| Formula | Space group | System | Method | Result | experiment |
|---|---|---|---|---|---|
| aluminum nitride | - | (11-20) surface, 9.3-Å-thick slab | LDA | valence band maximum below the vacuum level 6.08 eV | AlN (P63mc): ionisation energy 9.5 eV (air-exposed epitaxial film, unchanged after sputter and anneal, synchrotron ARUPS) |
| rhombohedral ordered GaSe0.5S0.5 | R3m, No. 160 | isolated sheet, number of layers: 1 | LDA | calculated Eg (direct) 2.166 eV | - |
| trigonal Ge2InSbTe5 | P3m1, No. 156 | substitutional Bi on the Te site (site 2 of 5), 5% Bi-doped | rev-vdW-DF2 | lattice parameter a 4.248 Å; lattice parameter c 17.10 Å; average distance from the dopant site to its 3 nearest neighbors 2.873 Å; lattice volume change on a per-atom basis -0.296 % | - |
| rhombohedral Ru-Rh-Co compound Ru2RhCo2 | R3m, No. 160 | (11-20) surface, 5.2-Å-thick slab | PBEsol | net magnetization 0.64 Bohr magnetons per atom | - |
| RbZnH3 | Pm-3m | - | LDA | volume per atom 11.3 A^3/atom | - |
| wurtzite cadmium telluride | P63mc, No. 186 | neutral Cd-on-Te antisite, 36-atom supercell, Te-rich conditions | SevenNet-l3i5+D3(BJ) (machine-learned potential) | E_form 2.82 eV | - |
| triclinic ordered AlSb0.5P0.1As0.4 | P1, No. 1 | - | PBEsol | calculated widest band gap in the vicinity of the Fermi level 0.950 eV; calculated energy gap between occupied and unoccupied states 0.950 eV | - |
| C40 tantalum digermanide | - | (0001) surface, 11.2-Å-thick slab | PBE | DOS near EF (about ±0.2 eV) 0.715 states/eV per atom | - |
| trigonal ordered WS0.5Se1.5 | P3m1, No. 156 | - | PBE+D3(BJ) | lattice parameter a 3.247 Å; lattice parameter c 12.63 Å | - |
| tetragonal V10B4PbSi | I422, No. 97 | - | PBEsol | DOS near EF (about ±0.4 eV) 0.516 states/eV per atom; ΔH_mix relative to V5B2Si (I4/mcm) and V5B2Pb (I4/mcm) 19.91 meV/atom | - |
| tetragonal sodium magnesium arsenide NaMgAs | P4/nmm, No. 129 | (100) surface, 10.9-Å-thick slab | PBEsol | electron affinity 3.46 eV | - |
| trigonal ordered GaP0.5As0.5 | P3m1, No. 156 | (11-20) surface, 3.9-Å-thick slab | PBEsol | valence band maximum below the vacuum level 5.66 eV | - |